Simulation summary

1. Co16OsPt15 [P4/mmm], (100) surface: r2SCAN surface energy 2.09 J/m2
2. AuBiO2 (010) [No. 15]: r2SCAN ionization potential 3.57 eV